First-principles data

HISS gives a Si dangling bond (backed by two Si and one Ge, a model of the Pb1 centre) near the interface of SiO2 on Si0.75Ge0.25(001) strained to Si (1.0 Å into the Si0.75Ge0.25 from interface 1, total charge 0, reaction: Si• + HF → Si-F + H) (remark: one path at one site in one model; an end point may not be fully relaxed; the path dips below its start; not checked against measurements) an energy change of the reaction (products minus reactants) of 0.62 eV.

detailed balance with unit sticking on optB88-vdW//rev-vdW-DF2 predicts that CH3NCCH2 adsorbed on Al/Sc-terminated Al3Sc(111) (remark: the same calculation in rev-vdW-DF2 missed its lab check on binding energies) has a log10 of the rate constant for desorption in s⁻¹ at 200 °C of -8.3, a log10 of the rate constant for desorption in s⁻¹ at 300 °C of -3.6 and a log10 of the rate constant for desorption in s⁻¹ at 400 °C of -0.4.

DFT (r2SCAN) predicts that the I2 stacking fault on (0001) in CdS in P63mc (under 3% tensile strain along the plane's normal, counting the work against that constant stress) (remark: not checked against measurements) has a fault energy per unit area of 9.7 mJ/m².

BEEF-vdW on rescaled rev-vdW-DF2 geometries predicts that C in place of one Ti atom 4.6 Å below the Si/Ti-terminated C54-TiSi2(131) surface (axes a < b < c, C relaxes off the site) (remark: the same calculation in rev-vdW-DF2 missed its lab check on pure metals) has a ΔE for host + CH4(g) → host with C in place of one Ti + 2 H2(g) + Ti(s) of 6.38 eV.